Computed values

Cr1 Mo2 N6 W3 (R3, no. 146)
functional: PET-OMat-S (machine-learned potential)
remark: doubtful: the cell and its end members may not have kept one structure
alloy formation enthalpy from the R3 parent compounds WMoN<sub>2</sub> and WCrN<sub>2</sub>: 5.150 meV per atom